Simulation summary

Li2BeF4 [R-3], (21-31) surface, ending in Li over Li and 3 F, from the bulk band edges / DFT-r2SCAN / EA: 0.57 eV
AsKZn [P63/mmc], (0001) face, top layer half a plane of K, then ZnAs, from the bulk band edges / DFT-HSE06 (remark: The ionisation energy lies outside the usual range, so it may be wrong) / EA: 0.00 eV
Ca4O6Pd [R-3c], (01-12) face, top layer half a plane of Ca, then O, from the bulk band edges / DFT-HSE06 / EA: 0.01 eV
ordered Hf0.5Zr0.5O2 [I41/a], (114) face, top layer half a plane of O, then half a plane of O and HfZr, from the bulk band edges / DFT-HSE06 / EA: 3.04 eV
YCuOSe [P4/nmm], (101) surface, ending in Y over CuO, from the bulk band edges / DFT-r2SCAN / EA: 1.42 eV
BaHfO6SnSr [F-43m], (100) face, top layer BaSrO2, then HfSnO4, from the bulk band edges / DFT-HSE06 / EA: -0.70 eV
CdZnSe2 [P3m1], (10-10) surface, ending in ZnSe over CdSe, from the bulk band edges / DFT-HSE06 / EA: 4.53 eV
PbSe [P63mc], (10-10) surface, ending in Se over 2 Pb, from the bulk band edges / r2SCAN+rVV10 / EA: 4.35 eV [experiment: PbSe (Fm-3m): electron affinity = 4.2 eV]
O2SeSm2 [P-3m1], (10-10) face, top layer half a plane of Se, then SmO, from the bulk band edges / DFT-HSE06 (remark: 4f levels left out) / EA: 2.94 eV
ZnAl4O7 [C2/c], (201) surface, ending in Al over O, Al and 2 O, from the bulk band edges / DFT-HSE06 / EA: 2.55 eV
M-YTaO4 [C2/c], (110) surface, ending in YO over O, from the bulk band edges / DFT-HSE06 / EA: 0.56 eV
MoN2 [P-6m2], (0001) face, top layer N, then Mo, from the bulk band edges / DFT-r2SCAN / EA: 5.61 eV
InO4V-V, (010) face, top layer 2 O, then V, from the bulk band edges / DFT-HSE06 / EA: 5.13 eV
HgO4W [C2/c], (110) face, top layer half a plane of Hg, then O, from the bulk band edges / DFT-r2SCAN / EA: 4.62 eV
O5Ti2Y [Pmmn], (010) face, top layer O, then Ti, from the bulk band edges / DFT-HSE06 / EA: 1.96 eV
CaO3Ti [Cmcm], (001) face, top layer O, then Ti2O2, from the bulk band edges / DFT-HSE06 / EA: 3.60 eV
Al2CaGe2O8 [P-3], (10-10) face, top layer half a plane of CaO2, then AlGeO, from the bulk band edges / DFT-r2SCAN / EA: 2.72 eV
Cs2GeSe4 [C2/m], (110) face, top layer Cs, then Se, from the bulk band edges / r2SCAN+rVV10 / EA: 2.45 eV
BiSb3Te6 [R3m], (0001) face, top layer Te, then Sb, Te, Sb, Te, Te and Bi, from the bulk band edges / DFT-HSE06 / EA: 4.38 eV
ordered Mg0.5Cd0.5Te0.75Se0.25 [C2], (101) face, top layer Mg2Cd2Te3Se, then Mg2Cd2Te3Se, from the bulk band edges / DFT-HSE06 / EA: 3.81 eV
ordered ZnSe0.75S0.25 [R3m], (10-116) face, top layer Zn4Se3S, then Zn4Se3S, from the bulk band edges / DFT-HSE06 / EA: 3.81 eV
Cs3SbS3 [P213], (210) surface, ending in Cs over 2 S, from the bulk band edges / DFT-HSE06 / EA: 0.86 eV
SrP3 [C2/m], (110) surface, ending in Sr over P, from the bulk band edges / DFT-HSE06 / EA: 2.87 eV
BaO3Se [P21/m], (11-1) face, top layer O, then SeO, from the bulk band edges / DFT-HSE06 / EA: 1.33 eV